Simulation summary

## amorphous HfO2 surface at a coverage of 6.7 OH per nm², surface O atom (bonded to 2 H and Hf; donating 2 H bonds to O; 2.9 Å below the adsorbate-free surface's top heavy atom) beside reacted BuPO3H2 (split into C4H10O3P (on Hf) and H (on O)), θ = 0.42 nm⁻²
r2SCAN ΔSCF on r2SCAN+rVV10 geometries results
remark: its lab check passed, but had no case like this; one small patch, and a learned potential made the glass; other products may be lower
core-level O 1s binding energy (from the vacuum level of the adsorbate-free surface, calibrated to one measured line): 536.91 eV
core-level O 1s binding-energy shift (relative to the substrate's own line): 2.56 eV
initial-state part of the O 1s shift (relative to the substrate's own line): 1.08 eV
final-state (screening) part of the O 1s shift (relative to the substrate's own line): 1.48 eV

## HfZrO4 (Pc), Sc on Hf's site next to interstitial H, polar orthorhombic phase, Hf and Zr in alternate (001) planes, charge +1, spin 1/2, about C1 symmetry, nucleus: Zr with 7 O at 2.02 to 2.28 Å, 2.28 Å from the atom with the most spin
DFT-HSE06 results
remark: the isotropic part is numerically unsure by about 3 MHz; the isotropic part lacks core polarization
principal ⁹¹Zr hyperfine value (smallest in size): 7.29 MHz
principal ⁹¹Zr hyperfine value (middle in size): 7.58 MHz
principal ⁹¹Zr hyperfine value (largest in size): 8.31 MHz

## zircon (ZrSiO4), interstitial H complexed with a P substitutional on Si, lowest formation energy configuration for each q
DFT-HSE06 results
remark: the pair may not be bound; not checked against measurements
transition level above valence band (+2/0): 4.30 eV
pressure coefficient of the transition level's height above the valence band (+2/0): -4 meV/GPa
pressure coefficient of the transition level's depth below the conduction band (+2/0): 31 meV/GPa

## α-quartz silicon dioxide, O interstitial complexed with a S substitutional on O, charge +1, spin 1/2, about C1 symmetry, nucleus: Si with 4 O at 1.58 to 1.69 Å, 2.82 Å from the atom with the most spin
DFT-HSE06 results
net spin on the atom (in its Voronoi cell): 0.002 electrons
net p spin on the atom (in its PAW sphere): -0.001 electrons
net d spin on the atom (in its PAW sphere): 0.001 electrons